DFT results

alpha-quartz GeO2 (P3121), vacancy of O next to a vacancy of O, charge -1, spin 1/2, about C2 symmetry, nucleus: O with 2 Ge at 1.73 to 1.75 Å, 3.57 Å from the atom with the most spin, mean of 2 alike / HSE06 hybrid DFT / smallest-magnitude principal value of the ¹⁷O hyperfine tensor -5.88 MHz / oxygen-17 hyperfine interaction tensor eigenvalue with the middle absolute value -5.89 MHz / principal component of A(¹⁷O) with the largest absolute value -6.79 MHz / core contribution to the ¹⁷O Fermi contact term -0.01 MHz
β-Ga2O3 (C2/m), interstitial O, charge +1, spin 1/2, about C1 symmetry, nucleus: O with 3 Ga at 1.84 to 1.94 Å, 2.54 Å from the atom with the most spin / HSE06 hybrid DFT / smallest-magnitude principal value of the ¹⁷O hyperfine tensor -3.33 MHz / oxygen-17 hyperfine interaction tensor eigenvalue with the middle absolute value -3.66 MHz / principal component of A(¹⁷O) with the largest absolute value -18.9 MHz / core contribution to the ¹⁷O Fermi contact term 3.95 MHz
cubic Y2O3 (Ia-3), vacancy of Y, charge -2, spin 1/2, on the Y site with 6 O at a mean 2.28 Å, about C1 symmetry, nucleus: O with 3 Y at 2.29 to 2.41 Å, with the most spin / HSE06 hybrid DFT (remark: this charge is never the stable one) / smallest-magnitude principal value of the ¹⁷O hyperfine tensor 85.1 MHz / oxygen-17 hyperfine interaction tensor eigenvalue with the middle absolute value 86.2 MHz / principal component of A(¹⁷O) with the largest absolute value -294 MHz / core contribution to the ¹⁷O Fermi contact term 107 MHz
monoclinic HfO₂, V_Hf, charge +1, spin 1/2, about C1 symmetry, nucleus: O with 2 O at 1.41 to 1.43 Å and 1 Hf at 2.68 Å, part of the defect, 3.16 Å from the atom with the most spin / HSE06 hybrid DFT (remark: a lower, rearranged state exists; the state is in doubt) / smallest-magnitude principal value of the ¹⁷O hyperfine tensor -1.89 MHz / oxygen-17 hyperfine interaction tensor eigenvalue with the middle absolute value -2.19 MHz / principal component of A(¹⁷O) with the largest absolute value -3.43 MHz / core contribution to the ¹⁷O Fermi contact term 0.22 MHz
alpha-quartz SiO2 (P3221), Al on Si's site next to F on O's site, charge -1, spin 1/2, about C1 symmetry, nucleus: O with 2 Si at 1.61 to 1.65 Å, 1.65 Å from the atom with the most spin / HSE06 hybrid DFT (remark: this charge is never the stable one) / smallest-magnitude principal value of the ¹⁷O hyperfine tensor -65.3 MHz / oxygen-17 hyperfine interaction tensor eigenvalue with the middle absolute value -67.0 MHz / principal component of A(¹⁷O) with the largest absolute value -117 MHz / core contribution to the ¹⁷O Fermi contact term 12.4 MHz
hexagonal La2O3 (P-3m1), vacancy of O, charge +1, spin 1/2, on the O site with 6 La at a mean 2.73 Å, about D3d symmetry, nucleus: O with 4 La at 2.30 to 2.45 Å, 2.3 Å from the atom with the most spin, mean of 6 alike / HSE06 hybrid DFT / smallest-magnitude principal value of the ¹⁷O hyperfine tensor -3.56 MHz / oxygen-17 hyperfine interaction tensor eigenvalue with the middle absolute value -3.61 MHz / principal component of A(¹⁷O) with the largest absolute value -5.50 MHz / core contribution to the ¹⁷O Fermi contact term 0.39 MHz
sapphire (Al₂O₃), Oᵢ–Oᵢ center, charge +1, spin 1/2, about C1 symmetry, nucleus: O with 1 O at 1.33 Å and 2 Al at 1.82 to 2.16 Å, 1.33 Å from the atom with the most spin / HSE06 hybrid DFT / smallest-magnitude principal value of the ¹⁷O hyperfine tensor 23.8 MHz / oxygen-17 hyperfine interaction tensor eigenvalue with the middle absolute value 27.3 MHz / principal component of A(¹⁷O) with the largest absolute value -126 MHz / core contribution to the ¹⁷O Fermi contact term 39.2 MHz
ordered Hf₀.₅Zr₀.₅O₂ (Pc), Oᵢ–Oᵢ center, polar orthorhombic phase, Hf and Zr in alternate (001) planes, charge +1, spin 1/2, about C1 symmetry, nucleus: O with 1 O at 1.43 Å, 2 Hf at 2.08 to 2.15 Å and 1 Zr at 2.74 Å, part of the defect, 3.2 Å from the atom with the most spin / HSE06 hybrid DFT (remark: this charge is never the stable one) / smallest-magnitude principal value of the ¹⁷O hyperfine tensor 1.37 MHz / oxygen-17 hyperfine interaction tensor eigenvalue with the middle absolute value 1.40 MHz / principal component of A(¹⁷O) with the largest absolute value -14.8 MHz / core contribution to the ¹⁷O Fermi contact term 4.39 MHz
ZnGaInO₄ (P2/m), Si_Ga–V_In center, Ga and Zn ordered in rows, charge -1, spin 1/2, on the In site with 6 O at a mean 2.19 Å, about C1 symmetry, nucleus: O with 1 Zn at 2.02 Å and 2 In at 2.24 Å, with the most spin / HSE06 hybrid DFT / smallest-magnitude principal value of the ¹⁷O hyperfine tensor 82.2 MHz / oxygen-17 hyperfine interaction tensor eigenvalue with the middle absolute value 82.9 MHz / principal component of A(¹⁷O) with the largest absolute value -316 MHz / core contribution to the ¹⁷O Fermi contact term 115 MHz
bixbyite In₂O₃ (Ia3̄), V_In, charge +2, spin 3/2, on the In site with 6 O at a mean 2.19 Å, about C2 symmetry, nucleus: O with 1 O at 1.31 Å and 1 In at 2.47 Å, 3.51 Å from the atom with the most spin, mean of 2 alike / HSE06 hybrid DFT (remark: a lower, rearranged state exists; the state is in doubt; the ground state is unsure) / smallest-magnitude principal value of the ¹⁷O hyperfine tensor 11.1 MHz / oxygen-17 hyperfine interaction tensor eigenvalue with the middle absolute value 13.1 MHz / principal component of A(¹⁷O) with the largest absolute value -72.0 MHz / core contribution to the ¹⁷O Fermi contact term 23.3 MHz
beta-Si3N4 (P63/m), P on Si's site next to interstitial O, charge 0, spin 1/2, about Cs symmetry, nucleus: O with 1 P at 1.49 Å, part of the defect, 4.48 Å from the atom with the most spin / HSE06 hybrid DFT / smallest-magnitude principal value of the ¹⁷O hyperfine tensor 0.07 MHz / oxygen-17 hyperfine interaction tensor eigenvalue with the middle absolute value 0.13 MHz / principal component of A(¹⁷O) with the largest absolute value -0.19 MHz / core contribution to the ¹⁷O Fermi contact term 0.00 MHz
tetragonal TiSrO₃ (I4/mcm), Cu_Ti, charge -1, spin 1, about C1 symmetry, nucleus: O with 2 Ti at 1.95 to 2.00 Å and 2 Sr at 2.68 to 2.69 Å, 5.84 Å from the atom with the most spin, mean of 2 alike / HSE06 hybrid DFT (remark: some of the distortion may be the host's own) / smallest-magnitude principal value of the ¹⁷O hyperfine tensor -1.42 MHz / oxygen-17 hyperfine interaction tensor eigenvalue with the middle absolute value -1.43 MHz / principal component of A(¹⁷O) with the largest absolute value -4.05 MHz / core contribution to the ¹⁷O Fermi contact term 0.68 MHz
m-ZrO₂, Hᵢ, charge 0, spin 1/2, about C1 symmetry, nucleus: O with 4 Zr at 2.15 to 2.26 Å, 3.88 Å from the atom with the most spin / HSE06 hybrid DFT (remark: this charge is never the stable one) / smallest-magnitude principal value of the ¹⁷O hyperfine tensor 1.91 MHz / oxygen-17 hyperfine interaction tensor eigenvalue with the middle absolute value 2.14 MHz / principal component of A(¹⁷O) with the largest absolute value -6.47 MHz / core contribution to the ¹⁷O Fermi contact term 1.75 MHz
rutile (TiO₂), Al_Ti, charge +1, spin 1, about Cs symmetry, nucleus: O with 3 Ti at 1.92 to 2.04 Å, 2.75 Å from the atom with the most spin, mean of 2 alike / HSE06 hybrid DFT / smallest-magnitude principal value of the ¹⁷O hyperfine tensor -0.74 MHz / oxygen-17 hyperfine interaction tensor eigenvalue with the middle absolute value -7.22 MHz / principal component of A(¹⁷O) with the largest absolute value -8.42 MHz / core contribution to the ¹⁷O Fermi contact term 3.70 MHz
Si₂N₂O (Cmc2₁), O_N, charge 0, spin 1/2, about C1 symmetry, nucleus: O with 2 Si at 1.62 Å, 3.78 Å from the atom with the most spin / HSE06 hybrid DFT (remark: this charge is never the stable one) / smallest-magnitude principal value of the ¹⁷O hyperfine tensor -2.39 MHz / oxygen-17 hyperfine interaction tensor eigenvalue with the middle absolute value -2.51 MHz / principal component of A(¹⁷O) with the largest absolute value -3.04 MHz / core contribution to the ¹⁷O Fermi contact term -0.08 MHz
MgO (Fm-3m), C on O's site, charge 0, spin 1, about D3d symmetry, nucleus: O with 6 Mg at 2.10 to 2.14 Å, 2.97 Å from the atom with the most spin, mean of 6 alike / HSE06 hybrid DFT / smallest-magnitude principal value of the ¹⁷O hyperfine tensor -5.23 MHz / oxygen-17 hyperfine interaction tensor eigenvalue with the middle absolute value -5.32 MHz / principal component of A(¹⁷O) with the largest absolute value -15.2 MHz / core contribution to the ¹⁷O Fermi contact term 2.50 MHz